Simulation summary

Pb4CaSe3S2 (space group Cm) by DFT-LDA (remark: doubtful: it includes the strain energy of another functional's geometry) → energy of mixing ΔE_mix (reference states: CaPb4S5 and CaPb4Se5, both in space group I4/m) 6.716 meV/atom
Ta5Cu (space group Cmmm) by r2SCAN+D3(BJ)-ATM → DOS within ~0.2 eV of EF 0.632 states/eV per atom